P at the Σ5 (310)[001] symmetric tilt grain boundary in bcc W, interstitial, 1.26 solute atoms per nm² by LAK + Landauer transport (remark: the same calculation in r2SCAN missed its lab check on pure metals' clean boundaries; may not be converged) -> excess specific resistance relative to the clean boundary 0.11 fΩ m², area-normalized resistance 1.39 fΩ m², average probability of electron reflection 51.6 %, G/A (Landauer) 0.3706 ×10¹⁵ S/m²